Simulation summary

DFT-r2SCAN gives monoclinic V3Ni9Cu3Zn [No. 11] a density of 8.76 g/cm³, an energy above competing phases of 23 meV/atom, a cohesive energy of 4.48 eV/atom and a states at Fermi level of 0.57 per eV per atom.
DFT-r2SCAN gives CaLaNi4 [F-43m] a density of 7.34 g/cm³, a cohesive energy of 4.31 eV/atom and a states at Fermi level of 0.955 per eV per atom.
r2SCAN+U predicts that Mn2InTaO6 [R3] has a density of 6.92 g/cm³.
DFT-r2SCAN gives tetragonal Ti6NiPd [No. 99] a density of 5.96 g/cm³, an energy above competing phases of 32 meV/atom, a cohesive energy of 4.85 eV/atom and a states at Fermi level of 0.91 per eV per atom.
DFT-PBEsol gives Ce6BeO12 [R-3] a density of 6.60 g/cm³, an energy above competing phases of 210 meV/atom and a states at Fermi level of 1.36 per eV per atom.
DFT-HSE06 predicts that NaY15In15AsO48 [P1] has a density of 6.39 g/cm³.
DFT-r2SCAN gives monoclinic Ni8OSe15 [No. 8] a density of 6.36 g/cm³ and a cohesive energy of 3.57 eV/atom.
DFT-PBEsol predicts that tetragonal Li2LaSi2C [No. 139] has a density of 3.50 g/cm³, an energy above competing phases of 192 meV/atom and a states at Fermi level of 0.32 per eV per atom.
DFT-r2SCAN predicts that CsLaTa2O7 [P4/mmm] has a density of 7.14 g/cm³, an energy above competing phases of 6 meV/atom and a cohesive energy of 6.86 eV/atom.
DFT-r2SCAN predicts that AcTc2Ge2 [I4/mmm] has a density of 9.24 g/cm³, an energy above competing phases of 79 meV/atom, a cohesive energy of 5.19 eV/atom and a states at Fermi level of 0.56 per eV per atom.
DFT-r2SCAN gives rhombohedral Ca2Rh3Si [No. 166] a density of 6.76 g/cm³, an energy above competing phases of -13 meV/atom, a cohesive energy of 4.93 eV/atom and a states at Fermi level of 0.43 per eV per atom.
r2SCAN+rVV10 predicts that triclinic TiZnAl17As19 [No. 1] has a density of 3.83 g/cm³, an energy above competing phases of 39 meV/atom and a cohesive energy of 3.95 eV/atom.
DFT-r2SCAN gives tetragonal UPt6Sn [No. 123] a density of 18.50 g/cm³, an energy above competing phases of 43 meV/atom, a cohesive energy of 5.94 eV/atom and a states at Fermi level of 0.43 per eV per atom.
r2SCAN+rVV10 predicts that monoclinic SrTaN2 [No. 11] has a density of 8.08 g/cm³, an energy above competing phases of 116 meV/atom, a cohesive energy of 6.26 eV/atom and a states at Fermi level of 0.29 per eV per atom.
DFT-r2SCAN gives monoclinic Zr8C6Sb5 [No. 10] a density of 6.42 g/cm³, an energy above competing phases of 74 meV/atom, a cohesive energy of 6.22 eV/atom and a states at Fermi level of 0.23 per eV per atom.
r2SCAN+rVV10 predicts that trigonal ordered CsTe0.5Se1.5 [No. 147] has a density of 3.94 g/cm³, an energy above competing phases of 70 meV/atom and a cohesive energy of 2.85 eV/atom.
DFT-HSE06 predicts that triclinic Mo7Si16AsO48 [No. 1] has a density of 3.76 g/cm³ and an energy above competing phases of 112 meV/atom.
DFT-r2SCAN predicts that monoclinic Al3O3(BO3) [No. 6] has a density of 2.91 g/cm³, an energy above competing phases of 50 meV/atom and a cohesive energy of 6.49 eV/atom.
DFT-r2SCAN gives monoclinic Ca7Mn16ZnAs16 [No. 8] a density of 4.68 g/cm³, an energy above competing phases of 24 meV/atom and a cohesive energy of 3.67 eV/atom.
DFT-r2SCAN predicts that cubic Be26PdS27 [No. 216] has a density of 2.52 g/cm³, an energy above competing phases of 43 meV/atom and a cohesive energy of 4.52 eV/atom.
DFT-r2SCAN gives cubic Be3AsN [No. 221] a density of 4.11 g/cm³, an energy above competing phases of 453 meV/atom and a cohesive energy of 4.05 eV/atom.
DFT-r2SCAN predicts that orthorhombic DyRuSiB [No. 19] has a density of 8.53 g/cm³ and a states at Fermi level of 0.185 per eV per atom.
r2SCAN+rVV10 gives orthorhombic Cs2CuVS4 [No. 70] a density of 3.69 g/cm³, an energy above competing phases of -23 meV/atom and a cohesive energy of 4.10 eV/atom.
r2SCAN+rVV10 predicts that rhombohedral NaIn6Sb6 [No. 166] has a density of 5.43 g/cm³, an energy above competing phases of 29 meV/atom, a cohesive energy of 2.81 eV/atom and a states at Fermi level of 0.15 per eV per atom.